Q: What does vdW-DF2 give for a two-dimensional structure of MnLa2Se2Te2?
A: The mean electron effective mass is 0.94 m_e.

Task: estimate the GGA-PBE result for ordered Ge1.5Si1.5N4 (C2, No. 5) (under biaxial strain of +2% in the (010) plane, other dimensions fixed).
Answer: mean electron effective mass 0.30 m_e

Task: estimate the GGA-PBEsol result for ordered Hg0.5Cd0.5Se (P3m1, No. 156).
Answer: shear modulus (Hill average) 14.06 GPa, Young's modulus (Hill average) 38.67 GPa, elastic constant C11 71.74 GPa, elastic constant C12 45.32 GPa, elastic constant C13 37.05 GPa and elastic constant C33 81.25 GPa

Q: What does LDA give for rhenium ditelluride (ReTe2) (Pa-3, No. 205) (remark: doubtful: it includes the strain energy of another functional's geometry)?
A: The formation energy is 0.2 eV/atom.